First-principles data

DFT-r2SCAN gives CoSc2VN4 (P21/c) a density of 5.43 g/cm³, a formation energy with respect to competing phases of 94 meV per atom, a cohesive energy per atom of 5.91 eV atom⁻¹ and a DOS at the Fermi level of 0.03 per eV per atom.
DFT-r2SCAN predicts that the (110) surface of ordered Sn0.125Ge0.875 (P-43m) has a surface formation energy of 1.05 J m⁻².
r2SCAN+U gives Cu3FeRh4O9 (P-6m2) an E(lowest collinear) − E(spin spiral) of 17.2 meV per magnetic atom, a turn angle per unit length of the magnetic spiral of 768 ° per nm, a spin-spiral period of 5 Å and a canting angle from collinear alignment of the spin spiral's closest spins that rotate relative to each other of 60 °.
r2SCAN+U gives LiCuO2 (R-3m) an incompressibility of 134 GPa.
DFT-r2SCAN gives CuNb2Te4 (Pm) a density of 7.23 g/cm³, a formation energy with respect to competing phases of 33 meV per atom, a cohesive energy per atom of 4.14 eV atom⁻¹ and a DOS at the Fermi level of 0.44 per eV per atom.
DFT-r2SCAN gives MoCrGa8 (Pm-3m) (remark: the magnetic order is undecided) a total magnetic moment per atom of 0.00 μB/atom.
r2SCAN+rVV10 gives InSnSiN3 (Pca2_1) a total magnetic moment per atom of 0.00 μB/atom.
DFT-r2SCAN gives YSi5 (P3) a density of 3.09 g/cm³, a formation energy with respect to competing phases of 78 meV per atom, a cohesive energy per atom of 4.82 eV atom⁻¹ and a DOS at the Fermi level of 0.18 per eV per atom.
DFT-r2SCAN gives Mg2ZrCr (P2_1/m) a volume of 20.8 Å^3/atom.
DFT-r2SCAN predicts that ScW (R-3m) has a density of 9.80 g/cm³, a formation energy with respect to competing phases of 195 meV per atom, a cohesive energy per atom of 5.80 eV atom⁻¹ and a DOS at the Fermi level of 1.21 per eV per atom.
DFT-r2SCAN predicts that AlHf3N5 (Cm) has a total magnetic moment per atom of 0.00 μB/atom.
DFT-r2SCAN predicts that the (110) surface of Co6NiGe (Fm-3m) has an electron work function of 4.44 eV.
DFT-HSE06 predicts that La3Sc2AlO9 (P21/c) has a computed direct gap Eg^dir of 6.06 eV.
DFT-r2SCAN gives ZrFeRu2B2 (P-6m2) a total magnetic moment per atom of 0.00 μB/atom.
DFT-r2SCAN gives Ti2Mn3Al (P6_3/mmc) a total magnetic moment per atom of 0.00 μB/atom.
r2SCAN+rVV10 predicts that RhAu3Sb2 (P1) has a volume of 19.8 Å^3/atom.